At the r2SCAN + T-matrix and Boltzmann transport level, Cr on Al's site in wurtzite AlN (P63mc) (charge +1, 2 unpaired electrons, no free-carrier scattering, 1e20 defects/cm³, averaged over directions) (remark: this method missed its lab check on dopants that give free carriers; the defect's scattering is probably a little low; leaves out scattering by the defect's spin or reorientation) shows a lattice thermal conductivity κ$_{L}$ at 200 K of 346 W/m·K, a lattice thermal conductivity κ$_{L}$ at 400 K of 154 W/m·K and a lattice thermal conductivity κ$_{L}$ at 600 K of 102 W/m·K.

At the r2SCAN + T-matrix and Boltzmann transport level, a F interstitial ($\mathrm{F_{i}}$) in sapphire (aluminium oxide) (defect charge -1, conc. 1E20 cm-3, w/o free-carrier scattering, directional avg.) (remark: this method missed its lab check on dopants that give free carriers; the defect's scattering is probably a little low) shows a lattice thermal conductivity κ$_{L}$ at 200 K of 57.6 W/m·K, a lattice thermal conductivity κ$_{L}$ at 400 K of 23.7 W/m·K and a lattice thermal conductivity κ$_{L}$ at 600 K of 15.7 W/m·K.

According to r2SCAN + T-matrix and Boltzmann transport, Mo on B's site in zinc-blende BP (F-43m) (charge +1, 2 unpaired electrons, no free-carrier scattering, 1e20 defects/cm³) (remark: this method missed its lab check on dopants that give free carriers; leaves out scattering by the defect's spin or reorientation) has a lattice thermal conductivity κ$_{L}$ at 200 K of 183 W/m·K, a lattice thermal conductivity κ$_{L}$ at 400 K of 102 W/m·K and a lattice thermal conductivity κ$_{L}$ at 600 K of 77.3 W/m·K.

At the HSE06 (partly with r2SCAN force constants) + T-matrix and Boltzmann transport level, an Ag interstitial ($\mathrm{Ag_{i}}$) in elemental silicon (1E20 defects/cc, defect charge +1, free-carrier scattering off) (remark: the same calculation in r2SCAN missed its lab check on dopants that give free carriers) shows a lattice thermal conductivity κ$_{L}$ at 200 K of 90.4 W/m·K, a lattice thermal conductivity κ$_{L}$ at 400 K of 54.3 W/m·K and a lattice thermal conductivity κ$_{L}$ at 600 K of 40.0 W/m·K.

At the PBEsol (partly with r2SCAN force constants) + T-matrix and Boltzmann transport level, Sb replacing B (SbB) in cubic boron monoarsenide (1 × 10²⁰ cm⁻³ defects in the +1 charge state, 1 unpaired electron each, excluding scattering by free carriers) (remark: the same calculation in r2SCAN missed its lab check on dopants that give free carriers; leaves out scattering by the defect's spin or reorientation; from a small supercell, whose images affect the defect strongly) shows a lattice thermal conductivity κ$_{L}$ at 200 K of 136 W/m·K, a lattice thermal conductivity κ$_{L}$ at 400 K of 103 W/m·K and a lattice thermal conductivity κ$_{L}$ at 600 K of 85.7 W/m·K.

At the r2SCAN + T-matrix and Boltzmann transport level, Sn replacing C (SnC) in 4H-carborundum (4H, hex. C site, net charge +2, 1E+20 defects/cc, excl. free-carrier scattering, orientation avg.) (remark: this method missed its lab check on dopants that give free carriers; the defect's scattering is probably a little low; rough, as its electronic state depends on the k-points) shows a lattice thermal conductivity κ$_{L}$ at 200 K of 147 W/m·K, a lattice thermal conductivity κ$_{L}$ at 400 K of 84.0 W/m·K and a lattice thermal conductivity κ$_{L}$ at 600 K of 63.7 W/m·K.

At the HSE06 (partly with r2SCAN force constants) + T-matrix and Boltzmann transport level, Cu on Al's site in zinc-blende AlP (F-43m) (charge -2, no free-carrier scattering, 1e20 defects/cm³) (remark: the same calculation in r2SCAN missed its lab check on dopants that give free carriers; the defect's scattering is probably a little low) shows a lattice thermal conductivity κ$_{L}$ at 200 K of 70.9 W/m·K, a lattice thermal conductivity κ$_{L}$ at 400 K of 38.9 W/m·K and a lattice thermal conductivity κ$_{L}$ at 600 K of 27.7 W/m·K.

According to PBEsol (partly with r2SCAN force constants) + T-matrix and Boltzmann transport, the Al vacancy in aluminium antimonide (1E20 defects/cc, defect charge -3, free-carrier scattering off) (remark: the same calculation in r2SCAN missed its lab check on dopants that give free carriers; the defect's scattering is probably a little low; the change in the bonds probably reaches beyond the atoms calculated; from a small supercell, whose images affect the defect strongly; a lower structure may have been missed; this charge state may not be the stable one) has a lattice thermal conductivity κ$_{L}$ at 200 K of 19.6 W/m·K, a lattice thermal conductivity κ$_{L}$ at 400 K of 12.0 W/m·K and a lattice thermal conductivity κ$_{L}$ at 600 K of 8.82 W/m·K.

At the r2SCAN + T-matrix and Boltzmann transport level, a Li interstitial ($\mathrm{Li_{i}}$) in zinc blende boron nitride (1E20 defects/cc, defect charge +1, free-carrier scattering off) (remark: this method missed its lab check on dopants that give free carriers; the defect's scattering is probably a little low) shows a lattice thermal conductivity κ$_{L}$ at 200 K of 1260 W/m·K, a lattice thermal conductivity κ$_{L}$ at 400 K of 440 W/m·K and a lattice thermal conductivity κ$_{L}$ at 600 K of 316 W/m·K.

At the r2SCAN + T-matrix and Boltzmann transport level, W replacing Ga (WGa) in IGZO (R3m) (ordered cell, q = +3, no phonon-electron scattering, n$_{def}$ = 1e20 cm⁻³, isotropic average) (remark: this method missed its lab check on dopants that give free carriers; the defect's scattering is probably a little low; the real, disordered material conducts heat much less well) shows a lattice thermal conductivity κ$_{L}$ at 200 K of 27.1 W/m·K, a lattice thermal conductivity κ$_{L}$ at 400 K of 13.3 W/m·K and a lattice thermal conductivity κ$_{L}$ at 600 K of 9.05 W/m·K.

At the PBEsol (partly with r2SCAN force constants) + T-matrix and Boltzmann transport level, N replacing O (NO) in beta-gallia (three-coordinate oxygen site bonded to two tetrahedral gallium atoms, defect charge -1, 1 × 10²⁰ defects per cm³, scattering by free carriers excluded, orientationally averaged) (remark: the same calculation in r2SCAN missed its lab check on dopants that give free carriers; the defect's scattering is probably a little low) shows a lattice thermal conductivity κ$_{L}$ at 200 K of 27.1 W/m·K, a lattice thermal conductivity κ$_{L}$ at 400 K of 11.9 W/m·K and a lattice thermal conductivity κ$_{L}$ at 600 K of 7.70 W/m·K.

According to PBEsol (partly with r2SCAN force constants) + T-matrix and Boltzmann transport, the O vacancy in rutile stannic oxide (defect charge +2, conc. 1E20 cm-3, w/o free-carrier scattering, directional avg.) (remark: the same calculation in r2SCAN missed its lab check on dopants that give free carriers; the defect's scattering is probably a little low; a lower structure may have been missed; this charge state may not be the stable one) has a lattice thermal conductivity κ$_{L}$ at 200 K of 40.8 W/m·K, a lattice thermal conductivity κ$_{L}$ at 400 K of 21.4 W/m·K and a lattice thermal conductivity κ$_{L}$ at 600 K of 14.5 W/m·K.

According to PBEsol (partly with r2SCAN force constants) + T-matrix and Boltzmann transport, Sc replacing Ga (ScGa) in gallium(III) arsenide (electrically neutral, 1x10^20 defects/cc) (remark: the same calculation in r2SCAN missed its lab check; from a small supercell, whose images affect the defect strongly) has a lattice thermal conductivity κ$_{L}$ at 200 K of 29.0 W/m·K, a lattice thermal conductivity κ$_{L}$ at 400 K of 16.1 W/m·K and a lattice thermal conductivity κ$_{L}$ at 600 K of 11.1 W/m·K.

According to HSE06 (partly with r2SCAN force constants) + T-matrix and Boltzmann transport, interstitial W in C (Fd-3m) (neutral, 1e20 defects/cm³) (remark: the same calculation in r2SCAN missed its lab check; from a small supercell, whose images affect the defect strongly) has a lattice thermal conductivity κ$_{L}$ at 200 K of 448 W/m·K, a lattice thermal conductivity κ$_{L}$ at 400 K of 357 W/m·K and a lattice thermal conductivity κ$_{L}$ at 600 K of 341 W/m·K.

At the r2SCAN + T-matrix and Boltzmann transport level, Mn replacing Mg (MnMg) in magnesia (1×10^20 uncharged defects per cm³, each with 5 unpaired electrons) (remark: this method missed its lab check; leaves out scattering by the defect's spin or reorientation) shows a lattice thermal conductivity κ$_{L}$ at 200 K of 69.1 W/m·K, a lattice thermal conductivity κ$_{L}$ at 400 K of 34.0 W/m·K and a lattice thermal conductivity κ$_{L}$ at 600 K of 21.9 W/m·K.

At the HSE06 (partly with r2SCAN force constants) + T-matrix and Boltzmann transport level, Sn on Ga's site in zinc-blende GaSb (F-43m) (charge +1, no free-carrier scattering, 1e20 defects/cm³) (remark: the same calculation in r2SCAN missed its lab check on dopants that give free carriers; the defect's scattering is probably a little low) shows a lattice thermal conductivity κ$_{L}$ at 200 K of 47.9 W/m·K, a lattice thermal conductivity κ$_{L}$ at 400 K of 24.5 W/m·K and a lattice thermal conductivity κ$_{L}$ at 600 K of 15.9 W/m·K.